Calculated properties

hybrid DFT (HSE06) run on CaGa2S4 (space group Cccm) finished: computed E_g (direct) = 3.937 eV; vs observed: CaGa2S4 (orthorhombic, Fddd): band gap = 4.2 eV